compound	symmetry	functional	colour CIELAB (L*)	colour CIELAB (a*)	colour CIELAB (b*)	colour CIELAB (C*)
Al₂RhSc	Cmcm	r²SCAN	77	3	4	5
Pt₂PdSrGe₂	P-3m1	r²SCAN	81	-3	11	11